Calculations on tetragonal Zn2Cd3Sn3O8 in P4mm, no. 99 (at 2 GPa) with PBE+D3(BJ) yield a lattice parameter a of 3.973 Å, a unit-cell parameter c of 14.96 Å, a ρ_calc of 6.696 g cm⁻³, a mean NN distance of 2.156 Å, a min. Sn–1NN distance of 2.207 Å and a maximum first-shell Sn–neighbour separation r_max of 2.322 Å. Calculations on rhombohedral CoZnO3 in R-3, no. 148 (+1% uniaxial strain along [0001]) with DFT (PBEsol) yield a lattice parameter a of 4.872 Å, a unit-cell parameter c of 13.65 Å, a ρ_calc of 6.120 g cm⁻³, a mean NN distance of 1.878 Å, a min. O–1NN distance of 1.855 Å and a maximum first-shell O–neighbour separation r_max of 1.970 Å. Calculations on tetragonal Bi3TiAl2O9 in P4/mmm, no. 123 with DFT (PBEsol) yield a lattice parameter a of 3.825 Å, a unit-cell parameter c of 11.44 Å, a ρ_calc of 8.657 g cm⁻³, a mean NN distance of 2.040 Å, a min. Al–1NN distance of 1.870 Å and a maximum first-shell Al–neighbour separation r_max of 1.913 Å. With PBE+D3(BJ), we obtain for In2SeS in R3m a lattice parameter a of 3.949 Å, a unit-cell parameter c of 24.43 Å, a ρ_calc of 5.144 g cm⁻³, a mean NN distance of 2.592 Å, a min. S–1NN distance of 2.550 Å and a maximum first-shell S–neighbour separation r_max of 2.550 Å. With PBE+D3(BJ), we obtain for orthorhombic VOF3 in Pnc2, no. 30 a lattice parameter a of 4.879 Å, a b of 4.922 Å, a unit-cell parameter c of 11.49 Å, a ρ_calc of 2.985 g cm⁻³, a mean NN distance of 1.777 Å and a minimum distance from V to any other atom of 1.721 Å. When VOF3 (phase not stated) is measured, the density is 2.459 g/cm³ (293 K, pycnometry). Calculations on monoclinic NbSnSe2Te2 in P2/m, no. 10 with DFT (PBE) (remark: doubtful) yield a lattice parameter a of 6.594 Å. Calculations on tetragonal NaLaHf2O6 in P4/mmm, no. 123 (at 6 GPa) with DFT (PBE) yield a lattice parameter a of 4.034 Å, a unit-cell parameter c of 8.212 Å, a ρ_calc of 7.640 g cm⁻³, a mean NN distance of 2.184 Å, a min. Hf–1NN distance of 2.013 Å and a maximum first-shell Hf–neighbour separation r_max of 2.093 Å. Calculations on rhombohedral Na2TaNbO6 in R3, no. 146 (+1% biaxial strain in the (0001) plane) with DFT (r2SCAN) yield a lattice parameter a of 5.536 Å, a unit-cell parameter c of 13.59 Å, a ρ_calc of 5.741 g cm⁻³, a mean NN distance of 2.019 Å, a min. Na–1NN distance of 2.422 Å and a maximum first-shell Na–neighbour separation r_max of 2.591 Å. With DFT (PBEsol), we obtain for orthorhombic SrZrO3 in Cmcm, no. 63 a lattice parameter a of 8.125 Å, a b of 8.224 Å, a unit-cell parameter c of 8.188 Å, a ρ_calc of 5.508 g cm⁻³, a mean NN distance of 2.182 Å and a minimum distance from Zr to any other atom of 2.083 Å. As measured, SrZrO3 (Pnma) has a density of 5.48 g/cm³. Calculations on monoclinic Pt3IrSi4 in Pm, no. 6 with DFT (PBE) yield a lattice parameter a of 5.552 Å, a b of 3.610 Å, a unit-cell parameter c of 6.022 Å, a ρ_calc of 12.24 g cm⁻³, a mean NN distance of 2.426 Å and a lattice parameter β (conventional cell) of 90.37 °. With DFT-LDA, we obtain for In2GaAlSb4 in Pmm2 (+2% uniaxial strain along [010]) a lattice parameter a of 4.437 Å, a b of 9.058 Å, a unit-cell parameter c of 6.200 Å, a ρ_calc of 5.420 g cm⁻³, a mean NN distance of 2.691 Å and a min. Sb–1NN distance of 2.654 Å. With DFT (PBE), we obtain for monoclinic LaYRu4Sb4 in C2/m, no. 12 (+0.75% uniaxial strain along [001]) a lattice parameter a of 11.92 Å, a b of 4.421 Å, a unit-cell parameter c of 8.934 Å, a ρ_calc of 8.514 g cm⁻³, a mean NN distance of 2.748 Å and a min. Ru–1NN distance of 2.566 Å. Calculations on orthorhombic Hg4GaVO8 in F222, no. 22 with PBE+D3(BJ) yield a lattice parameter a of 6.747 Å, a b of 10.67 Å, a unit-cell parameter c of 11.78 Å, a ρ_calc of 8.233 g cm⁻³, a mean NN distance of 1.888 Å and a min. O–1NN distance of 1.726 Å. With r2SCAN+D3(BJ), we obtain for trigonal WSeTe in P-3m1, no. 164 (+2% biaxial strain in the (0001) plane) a lattice parameter a of 3.483 Å, a unit-cell parameter c of 13.50 Å, a ρ_calc of 9.140 g cm⁻³, a mean NN distance of 2.615 Å, a min. Te–1NN distance of 2.719 Å and a maximum first-shell Te–neighbour separation r_max of 2.719 Å. With DFT (PBEsol), we obtain for MgZnO2 in Cm (+1% biaxial strain in the (010) plane) a lattice parameter a of 11.88 Å, a b of 3.235 Å, a unit-cell parameter c of 7.698 Å, a ρ_calc of 4.220 g cm⁻³, a mean NN distance of 1.975 Å and a min. Zn–1NN distance of 1.973 Å. Calculations on orthorhombic CsHClF in Ima2, no. 46 with DFT (PBEsol) yield a lattice parameter a of 8.328 Å, a b of 6.894 Å, a unit-cell parameter c of 6.695 Å, a ρ_calc of 3.256 g cm⁻³ and a mean NN distance of 1.750 Å.